{"formula": "cassiterite (SnO2)", "case": "Sc atom occupying a Sn lattice site (ScSn), charge 0, spin 1/2, about Cs symmetry, nucleus: Sc with 6 O at 2.02 to 2.26 Å, part of the defect, 2.26 Å from the atom with the most spin", "xc": "DD-PBE0 on HSE06 geometries", "remark": "not checked against measurements", "quadrupole coupling eQVzz/h of ⁴⁵Sc [MHz]": -21.3}
{"formula": "4H-SiC", "case": "Cl–Sc complex (ClC–ScSi), 4H polytype, charge -1, spin 1/2, on the hexagonal site of C and the quasi-cubic site of Si, about C1 symmetry, nucleus: Sc with 3 C at 2.06 to 2.14 Å and 1 Cl at 2.33 Å, part of the defect, 3.7 Å from the atom with the most spin", "xc": "HSE06 hybrid DFT", "remark": "not checked against measurements", "quadrupole coupling eQVzz/h of ⁴⁵Sc [MHz]": -29.8, "field-gradient asymmetry η": 0.64}
{"formula": "monoclinic HfO2", "sg": "P2_1/c, #14", "case": "Sc–W complex (ScHf–WHf), charge 0, spin 1/2, about C1 symmetry, nucleus: Sc with 7 O at 2.05 to 2.31 Å, part of the defect, 3.26 Å from the atom with the most spin", "xc": "r2SCAN on HSE06 geometries", "remark": "not checked against measurements", "quadrupole coupling eQVzz/h of ⁴⁵Sc [MHz]": -13.1}
{"formula": "sinoite (Si2N2O)", "case": "Sc atom occupying a Si lattice site (ScSi), charge +1, spin 1, about C1 symmetry, nucleus: Sc with 1 O at 1.85 Å and 4 N at 1.97 to 2.87 Å, part of the defect, 2.17 Å from the atom with the most spin", "xc": "r2SCAN on HSE06 geometries", "remark": "not checked against measurements; the sign means little, as η is near 1", "quadrupole coupling eQVzz/h of ⁴⁵Sc [MHz]": 51.0}